First-principles data

crystal, case, theory, remark, work function Φ of the uncoated substrate [eV]
bare Ir(111) substrate, "ordered monolayer of the amine C6H7N (R-NH2 → RNH2*, R = phenyl), 2-molecule cell, 4.49 molecules/nm²", BEEF-vdW on rev-vdW-DF2 geometries, not checked against measurements, 5.72